| compound | space group | theory | result |
|---|---|---|---|
| CuMgNi₄ | F-43m | r2SCAN+SOC | orbital moments (spins along a, Ni) 0.029 μB |
| In₅Rh₂Y₄ | P2/m | r2SCAN | states at the Fermi level 0.54 per eV per atom |